Simulation summary

1. InTe, nanosheet: PBEsol conduction band minimum below the vacuum level 3.87 eV
2. CPH$_{6}$F, nanosheet: r2SCAN (remark: doubtful) conduction band minimum below the vacuum level 1.81 eV
3. PtSe$_{2}$, nanosheet: WC conduction band minimum below the vacuum level 4.42 eV
4. Bi$_{2}$Se$_{3}$, nanosheet: PBE conduction band minimum below the vacuum level 5.13 eV
5. Bi2Br3I3, sheet, +1.2% uniaxial strain in its plane, at right angles to a shortest lattice vector: r2SCAN (remark: doubtful) conduction band minimum below the vacuum level 4.04 eV
6. Pb$_{3}$ICl$_{5}$, nanosheet: PBEsol (remark: doubtful) conduction band minimum below the vacuum level 4.09 eV
7. BiSbTe$_{3}$, nanosheet, biaxial strain ε$_{∥}$ = +0.5%: PBEsol conduction band minimum below the vacuum level 4.46 eV
8. BiSbSeTe$_{2}$, nanosheet, biaxial strain ε$_{∥}$ = -1.5%: PBE0@PBE (remark: doubtful) conduction band minimum below the vacuum level 3.74 eV
9. ZnO, nanosheet: r2SCAN conduction band minimum below the vacuum level 3.29 eV
10. BiAsSe$_{2}$Te, nanosheet, at the lattice parameters of BiSbSe$_{2}$Te: PBEsol conduction band minimum below the vacuum level 5.26 eV
11. Zr$_{3}$SSe$_{5}$, nanosheet, at the lattice parameters of Pt$_{3}$SSe$_{5}$: PBE conduction band minimum below the vacuum level 5.18 eV
12. GaSbSe$_{2}$Te, nanosheet: LDA (remark: doubtful) conduction band minimum below the vacuum level 5.29 eV
13. Pb2Sn2I7Br, sheet: PBEsol (remark: doubtful) conduction band minimum below the vacuum level 3.92 eV
14. WS$_{2}$, nanosheet: r2SCAN conduction band minimum below the vacuum level 3.99 eV
15. ordered GeS$_{0.5}$Se$_{0.5}$, nanosheet, biaxial strain ε$_{∥}$ = +2%: r²SCAN+rVV10 conduction band minimum below the vacuum level 3.38 eV
16. GeSb$_{2}$Se$_{2}$Te$_{2}$, nanosheet, -2% in-plane uniaxial strain perpendicular to the shortest lattice vector: HSE06@PBE (remark: doubtful) conduction band minimum below the vacuum level 3.81 eV